Calculated properties

Formula, System, Functional, Remark, net Ru growth per cycle at 400 °C [atoms/nm²]
"thermal ALD of Ru on Ru(0001) from Ru(Me-amd)2(CO)2, then Zn(C2H5)2", "doses: 10 Pa for 2 s then 100 Pa for 10 s, with 5 s purges, Me-amd: N,N'-dimethylacetamidinate", a mean-field microkinetic model on r²SCAN+rVV10//rev-vdW-DF2 (worse than guessing on published processes), "this model missed its lab check; the precursor already loosens a ligand as it lands; the model has no sink for the precursor's carbon, so any that stays limits growth; the cycles deposit an excess of the co-reactant's metal, with solid C favoured; the co-reactant alone keeps depositing its own metal; the outcome rests on a by-product's vapour pressure, which is very unsure", 0.00